Simulation summary

When the (001) surface of CO2 (space group P42/mnm) (ending in CO2 over CO2, from the bulk band edges) is calculated with r2SCAN+rVV10, the ionization energy is 8.61 eV.